Calculated properties

r²SCAN+D3(BJ) gives Mo3S5Se [P3m1] a cell volume per atom of 18.2 Å³/atom.
r2SCAN predicts that GePd₃ [Fm3̄m] has a cell volume per atom of 14.8 Å³/atom.
PET-OMat-S (machine-learned potential) gives HfHg₂Pd [P4/mmm] a cell volume per atom of 19.9 Å³/atom.
BEEF-vdW gives Ni3Cu3Ga2 [Pmmm] a cell volume per atom of 12.2 Å³/atom.
SevenNet-l3i5 (machine-learned potential) gives Fe₂MnPd [Fm3̄m] (at 5 GPa) a cell volume per atom of 12.2 Å³/atom.
SevenNet-l3i5+D3(BJ) (machine-learned potential) gives C2Cl4N3P [Cmcm] (at 1 GPa) a cell volume per atom of 18.3 Å³/atom.
vdW-DF predicts that N [P63/mmc] has a cell volume per atom of 20.4 Å³/atom.
PBEsol gives UV2 [Fd-3m] (+3% uniaxial strain along [001]) a cell volume per atom of 15.7 Å³/atom.
LDA predicts that LuV₂ [P6/mmm] has a cell volume per atom of 16.6 Å³/atom.
PBEsol gives ordered HgTe₀.₅S₀.₅ [P1] (+1.2% uniaxial strain along [100]) a cell volume per atom of 27.0 Å³/atom.
LDA predicts that ordered Rb₀.₅Na₂.₅As [P3m1] has a cell volume per atom of 26.6 Å³/atom.
r²SCAN+D3(BJ) predicts that S₇TeW₃Zr [P3m1] (+1.6% biaxial strain in the (0001) plane) has a cell volume per atom of 20.3 Å³/atom.
r2SCAN gives Li₂SiSn₃Te₆ [C2/m] a cell volume per atom of 27.7 Å³/atom.
MACE-MPA-0 (machine-learned potential) gives CoTi₄W [Cmmm] a cell volume per atom of 15.3 Å³/atom.
HSE06 gives Ti3VO8 [Immm] a cell volume per atom of 10.1 Å³/atom.
PET-OMat-S (machine-learned potential) gives Au₂PdY₄Zn [R3̄m] (+1% uniaxial strain along [11-20]) a cell volume per atom of 22.9 Å³/atom.